Computed values

MACE-MPA-0 (machine-learned potential) predicts that Fe5Pt3 [Im-3m] has a formation enthalpy of -0.10 eV per atom.